{"compound": "IGZO (InGaZnO4)", "space_group": "P2/m", "system": "vacancy–W complex (V_In–W_In), Ga and Zn ordered in rows, charge +2, spin 1, on the In site with 6 O at a mean 2.19 Å and the In site with 6 O at a mean 2.19 Å, about C2 symmetry", "method": "PBEsol on HSE06 geometries", "net spin on all the Ga atoms [electrons]": -0.01, "net spin on all the In atoms [electrons]": -0.02, "net spin on all the O atoms [electrons]": 1.87, "net spin on all the W atoms [electrons]": 0.00, "net spin on all the Zn atoms [electrons]": 0.16}